| compound | symmetry | system | functional | remark | result |
|---|---|---|---|---|---|
| gas-phase conversion of Al(CH3O)(CH3)2 to Al(CH3O)2(CH3) via protonolysis by CH3OH with release of CH4 | - | - | PBE0-D3(BJ)//ωB97X-D3(BJ) | - | molar reaction enthalpy Δ_rH at T = 298 K -131.9 kJ/mol |
| perovskite SrTiO3 with 1 Nd for Sr and 1 Al for Ti in 8 formula units | - | one quasi-random cell, stress-free, space group P1, pseudocubic axes a ≤ b ≤ c | DFT-PBEsol | the same calculation in PBEsol on the r2SCAN+rVV10 structure missed its lab check | high-frequency dielectric constant along a 5.91; bb component of the electronic dielectric tensor 5.94; cc component of the high-frequency dielectric tensor ε_∞ 5.94 |
| aluminum nitride (AlN) | - | zirconium-sulfur pair (Zr_Al–S_N), charge +1, spin 1/2, about Cs symmetry, nucleus: N with 4 Al at 1.96 to 1.98 Å and 1 Zr at 2.42 Å, 2.42 Å from the atom with the most spin | DD-PBE0 on HSE06 geometries | - | ¹⁴N isotropic hyperfine coupling constant -1.08 MHz; ¹⁴N anisotropic hyperfine constant b (A∥ = a + 2b) 1.17 MHz; ¹⁴N nuclear quadrupole coupling constant -0.39 MHz; spin-up minus spin-down electron count in the atom's Voronoi cell 0.032 electrons |
| a 2-atom Mg cluster on bare wurtzite ZnO(10-10) | - | lowest form found, unreacted with the surface | DFT-PBEsol | the same calculation in r2SCAN+rVV10 missed its lab check; rests on an intact structure that is metastable against reacting with the surface | island binding energy per atom with respect to well-separated adatoms (> 0 if bound) 0.13 eV; reaction energy for cluster(N) → cluster(N−1) + isolated adatom, all adsorbed 0.26 eV; formation energy per atom relative to the bulk metal -0.39 eV; E_bind per atom, free-atom reference (positive = stable) 2.11 eV |
| wurtzite-type AlN substituted with calcium on 6.25% of the cation sites and compensating nitrogen vacancies on 2.08% of the nitrogen sites | - | stress-free, one quasi-random Al45Ca3N47 cell, uniform polarization reversal through the layered hexagonal structure | DFT-r2SCAN | not checked against measurements | energy barrier for polarization reversal 196.3 meV per formula unit; reaction energy of polarization switching, E_final − E_initial, without dopant rearrangement -3.8 meV per formula unit; half of the polarisation reversal 2P_s along the c-axis 124.4 μC/cm² |
| gas-phase abstraction Rh(EtCp)(cod) + OH → Rh(cyclo[C(CHCH3)CHCHCHCH])(cod) + H2O | - | cod: 1,5-cyclooctadiene | ωB97X-D3(BJ) | - | reaction entropy ΔS_r (298 K, 1 bar) 18.1 J/(mol K); ZPE contribution to the enthalpy of reaction -4.8 kJ/mol |
| bare TiO2 anatase (101) surface | - | C atom (bonded to 3 H and C; one of 2 alike) of intact adsorbed acetylacetone (enol), coverage 0.86 per nm² | r²SCAN ΔSCF on r²SCAN+rVV10 geometries | - | E_B(C 1s) (adsorbate-free surface E_vac = 0, calibrated to one experimental line) 290.80 eV |
| hafnium zirconium oxide (HfZrO4) | No. 2 | cobalt at an interstitial site (Co_i), an ordered alloy, in the growth that favours it most, with chemical potentials relative to the elements of 0 eV for Co | r²SCAN with HSE06 band edges | a lower state may be missing; an unsure finite-size correction; not checked against measurements | defect formation energy at the valence band maximum (q = +4) -5.21 eV |
| reaction Rh(hfac)(CO)2(g) + 1/4 CH3OH(g) → Rh(s) + Hhfac(g) + 9/4 CO(g) | - | Hhfac: hexafluoroacetylacetone (enol), hfac: hexafluoroacetylacetonate | r²SCAN+rVV10//rev-vdW-DF2 | this method missed its lab check, putting depositions too far uphill | ΔE_rxn (electronic) 1.74 eV; Gibbs free energy of reaction at 200 °C and 1 bar partial pressure of each gas 0.16 eV; Gibbs free energy of reaction at 300 °C and 1 bar partial pressure of each gas -0.13 eV; Gibbs free energy of reaction at 400 °C and 1 bar partial pressure of each gas -0.43 eV |
| (001)-oriented Si with an otherwise H-saturated 2×1 surface reconstruction | - | reaction CH3* + H* → CH4(g) (recombinative desorption) at facing atoms of two dimer rows (Si-CH3 and Ge-H), 2.36 nm² cell | transition-state theory on HSE06-D3(BJ)//r²SCAN+rVV10 with a ωB97M-V cluster correction | r2SCAN+rVV10 missed its lab check on barriers | decadic logarithm of the unimolecular rate constant in s⁻¹ for barrier crossing at 400 °C -12.2; decadic logarithm of the unimolecular rate constant in s⁻¹ for barrier crossing at 600 °C -6.5; decadic logarithm of the unimolecular rate constant in s⁻¹ for barrier crossing at 800 °C -2.9; decadic logarithm of the unimolecular rate constant in s⁻¹ for barrier crossing at 1000 °C -0.4 |
| bare Pt(111) | - | F atom (bonded to Pt of the surface; one of 2 alike) of reacted F2 (split into 2 × F (on Pt)), coverage 0.94 per nm² | r²SCAN+rVV10 | other products may be lower | length of the F-Pt bond to the substrate 1.94 Å; vertical position with respect to the top non-H surface atom prior to adsorption 2.0 Å |
| Pd2Si | P-62m | Fe2P-type structure, in tension along [0001], other stresses relaxed | DFT-r2SCAN | past the first instability in r2SCAN | minimum eigenvalue of the acoustic tensor at 12.5% tensile strain 11.5 GPa; minimum eigenvalue of the acoustic tensor at 15% tensile strain 6.1 GPa; minimum eigenvalue of the acoustic tensor at 22.5% tensile strain -6.9 GPa; minimum eigenvalue of the acoustic tensor at 35% tensile strain -27.6 GPa |